According to DFT-r2SCAN, F(N)-F(N) in gallium mononitride (charge +2, atom: F with 3 Ga at 2.05 to 2.15 Å and 1 F at 2.53 Å, part of the defect) has a ground-state Bader charge of F of -0.80 e.

According to r²SCAN on r²SCAN+rVV10 geometries, an F atom (bonded to Hf of the surface) of reacted ClF3 (split into ClF (on O) and 2 × F (on Hf)) on bare monoclinic HfO2(-111) (coverage 0.76 per nm²) (remark: other products may be lower) has a ground-state Bader charge of F of -0.71 e, a net Bader charge of the core-ionized fluorine atom, core-hole charge included of 0.01 e and a Bader electron gain ΔN of the adsorbate in response to core ionization (overestimates the transferred charge) of 0.24.

At the r²SCAN on r²SCAN+rVV10 geometries level, an F atom (bonded to Al of the surface; accepting 2 H bonds from N) of reacted HF (split into F (on Al) and H (on N)) on AlN(0001) with NH3 adsorbed on a quarter of the first-layer Al atoms and NH2 on all the others (coverage 1.00 per nm²) (remark: the slab has an unscreened polarization field; other products may be lower) shows a ground-state Bader charge of F of -0.88 e, a net Bader charge of the core-ionized fluorine atom, core-hole charge included of -0.04 e and a Bader electron gain ΔN of the adsorbate in response to core ionization (overestimates the transferred charge) of 0.16.

According to r²SCAN on r²SCAN+rVV10 geometries, an F atom (in F3Si; bonded to Si; one of 2 alike) of reacted SiF4 (split into F3Si (on Al, F and O) and F (on Al)) on F-terminated amorphous Al2O3 (7.2 F nm⁻²) (coverage 0.90 per nm²) (remark: one small patch, and a learned potential made the glass; the surface is metastable, as it has a lower form; other products may be lower) has a ground-state Bader charge of F of -0.82 e, a net Bader charge of the core-ionized fluorine atom, core-hole charge included of 0.01 e, a Bader electron gain ΔN of the adsorbate in response to core ionization (overestimates the transferred charge) of 0.14 and a spread of initial-state F 1s binding-energy shifts over like sites (maximum minus minimum) of 0.06 eV.

According to r²SCAN on r²SCAN+rVV10 geometries, an F atom (in a molecule with no bond to the surface; bonded to C; one of 3 alike) of intact adsorbed CF3COOH on SiO2 (amorphous, 4.1 surface OH per nm²) (coverage 0.69 per nm²) (remark: one small patch, and a learned potential made the glass; the surface is metastable, as it has a lower form) has a ground-state Bader charge of F of -0.66 e, a net Bader charge of the core-ionized fluorine atom, core-hole charge included of 0.08 e, a Bader electron gain ΔN of the adsorbate in response to core ionization (overestimates the transferred charge) of 0.05 and a spread of initial-state F 1s binding-energy shifts over like sites (maximum minus minimum) of 0.05 eV.

According to r²SCAN on r²SCAN+rVV10 geometries, an F atom (bonded to C) of intact adsorbed CF on bare NiSi(010), in the setting Pnma, whose b is the shortest axis (coverage 0.89 per nm²) (remark: the thin slab distorts; the surface is metastable, as it has a lower form; a bond of the surface opens) has a ground-state Bader charge of F of -0.65 e, a net Bader charge of the core-ionized fluorine atom, core-hole charge included of 0.01 e and a Bader electron gain ΔN of the adsorbate in response to core ionization (overestimates the transferred charge) of 0.70.

At the DFT-r2SCAN level, the V(F) defect in calcium difluoride [Fm-3m] (charge +1) shows a 6-atom average of the F net atomic charge (Bader) at 2.5 Å from the defect center of -0.85 e, a 4-atom average of the Ca net atomic charge (Bader) at 2.5 Å from the defect center of 1.68 e, a 6-atom average of the F net atomic charge (Bader) at 3.9 Å from the defect center of -0.84 e and a 2-atom average of the F net atomic charge (Bader) at 4.8 Å from the defect center of -0.84 e.

According to r²SCAN on r²SCAN+rVV10 geometries, an F atom (bonded to W, and to Ir of the surface; one of 2 alike) of intact adsorbed WF6 on Ir(111), with a quarter layer of O in fcc hollows (2×2) (coverage 0.98 per nm²) (remark: partly dissociated, with a bond stretched by over 18%; a bond of the surface opens) has a ground-state Bader charge of F of -0.64 e, a net Bader charge of the core-ionized fluorine atom, core-hole charge included of -0.03 e and a Bader electron gain ΔN of the adsorbate in response to core ionization (overestimates the transferred charge) of 0.46.

At the r²SCAN on r²SCAN+rVV10 geometries level, an F atom (in ClF; bonded to Cl) of reacted ClF3 (split into ClF (on O) and 2 × F (on Zr)) on hydroxylated m-ZrO2(-111) slab with 4.5 bridge-bonded OH per nm² of surface (coverage 0.75 per nm²) (remark: other products may be lower) shows a ground-state Bader charge of F of -0.57 e, a net Bader charge of the core-ionized fluorine atom, core-hole charge included of 0.04 e and a Bader electron gain ΔN of the adsorbate in response to core ionization (overestimates the transferred charge) of 0.44.

According to r²SCAN on r²SCAN+rVV10 geometries, an F atom (bonded to Ru of the surface) of reacted NF3 (split into FN (on Ru) and 2 × F (on Ru)) on Ru(0001), with a quarter layer of O in hcp hollows (2×2) (coverage 0.99 per nm²) (remark: other products may be lower) has a ground-state Bader charge of F of -0.58 e, a net Bader charge of the core-ionized fluorine atom, core-hole charge included of 0.01 e and a Bader electron gain ΔN of the adsorbate in response to core ionization (overestimates the transferred charge) of 0.45.

At the r²SCAN on r²SCAN+rVV10 geometries level, an F atom (bonded to Ti, and to Al of the surface; one of 2 alike) of intact adsorbed TiF4 on bare RuAl(110) (coverage 1.00 per nm²) shows a ground-state Bader charge of F of -0.84 e, a net Bader charge of the core-ionized fluorine atom, core-hole charge included of -0.10 e and a Bader electron gain ΔN of the adsorbate in response to core ionization (overestimates the transferred charge) of 0.42.

According to r²SCAN on r²SCAN+rVV10 geometries, an F atom (bonded to Si) of intact adsorbed SiF4 on InGaZnO4 (amorphous, bare surface) (coverage 0.86 per nm²) (remark: one small patch, and a learned potential made the glass) has a ground-state Bader charge of F of -0.83 e, a net Bader charge of the core-ionized fluorine atom, core-hole charge included of 0.01 e and a Bader electron gain ΔN of the adsorbate in response to core ionization (overestimates the transferred charge) of 0.17.

According to r²SCAN on r²SCAN+rVV10 geometries, an F atom (bonded to C) of intact adsorbed CF3COOH on bare TiN(100) (coverage 0.86 per nm²) (remark: at best metastable, as a reacted form is lower; the hole is probably overscreened in this small cell) has a net Bader charge of the core-ionized fluorine atom, core-hole charge included of 0.00 e and a Bader electron gain ΔN of the adsorbate in response to core ionization (overestimates the transferred charge) of 0.57.

According to r²SCAN on r²SCAN+rVV10 geometries, an F atom (bonded to Si of the surface; one of 2 alike) of reacted XeF2 (split into Xe (with no bond to the surface) and 2 × F (on Si)) on Si(100)-(2×1), with one F on each dimer atom (coverage 0.85 per nm²) (remark: other products may be lower) has a ground-state Bader charge of F of -0.83 e, a net Bader charge of the core-ionized fluorine atom, core-hole charge included of -0.03 e, a Bader electron gain ΔN of the adsorbate in response to core ionization (overestimates the transferred charge) of 0.18 and a spread of initial-state F 1s binding-energy shifts over like sites (maximum minus minimum) of 0.23 eV.

At the DFT-r2SCAN level, F(C)-B(Si) in 4H-carborundum (4H polytype, charge 0, on the C site with 4 Si at 1.89 Å and the Si site with 4 C at 1.89 to 1.90 Å, atom: F with 1 Si at 1.64 Å, part of the defect) shows a ground-state Bader charge of F of -0.93 e.

According to DFT-r2SCAN, an extra F atom in amorphous Ti35Si22N43 (in one cell, at the highest saddle of the easiest endless path, with nearby atoms Si 1.76, Ti 1.98, N 2.30 Å away) (remark: a learned potential made the glass) has a q_Bader(F) of -0.91 e, an approximate partial volume of F of 8.8 Å^3, a change in the cell's magnetic moment on adding F of -0.69 μB and a greatest distance moved by a host atom (one of the nitrogen atoms) of 0.28 Å.